formula  symmetry  case  functional  remark  result
Pt4Cu3 intermetallic  I4/mmm, #139  (100) slab, 4.1 Å thick layer  HISS  doubtful: it includes the strain energy of another functional's geometry  surface energy 1.94 J/m2
BaIr2Ga9 intermetallic  P6/mmm, #191  neutral barium on the iridium site, 24-atom supercell, referenced to the pure elements  MACE-MPA-0 (machine-learned potential)  -  formation energy 7.52 eV
silver bromide (AgBr3)  R-3m, #166  -  HSEsol  -  calculated smallest direct gap 1.138 eV
La3PSe2  Immm  (001) surface, 12.8 Å film  r2SCAN meta-GGA  -  work function 2.40 eV
GdOCl  P4/nmm  -  r2SCAN meta-GGA  -  volume 17.4 Å³/atom
geikielite (MgTiO3)  R-3  Gd substituting for Ti, 1 in 8  DFT (PBEsol)  -  lattice constant a 5.120 Å; lattice constant c 13.87 Å; mean distance from the doped site to its 6 nearest neighbours 2.216 Å; change in volume per atom 2.827 %
Sr2CaP4  Fdd2  (010) surface, 4.3 Å film  HSE06 hybrid DFT  -  calculated band gap 2.07 eV
Al5 B20 C2 N23  P1, #1  small pair separation  HSE06 hybrid DFT  doubtful: it includes the strain energy of another functional's geometry  interaction energy of the pair (negative for attraction) -2.424 eV
wolframite-type MgMoO4  P2/c  (010) surface, 5.7 Å film  HSE06 hybrid DFT  -  mean distance to the nearest neighbour 1.807 Å; distance between the film's outermost nuclei 4.389 Å; shortest distance between two atoms 1.743 Å
BaPd3Ga2 intermetallic  P6/mmm, #191  -  r2SCAN meta-GGA  -  lattice constant a 5.792 Å; lattice constant c 3.971 Å
iridium zinc germanide (IrZn2Ge)  -  slab cut parallel to the (0001) plane, ≈8-Å-thick layer with the outermost Zn substituted by Hg, indices in the ordered crystal's lattice basis  DFT-LDA  -  density of states within about 0.2 eV of the Fermi level 0.465 states/eV per atom
barium copper chromium telluride (BaCuCrTe3)  P21/m, #11  -  r2SCAN+rVV10  doubtful: it includes the strain energy of another functional's geometry  formation energy -0.89 eV/atom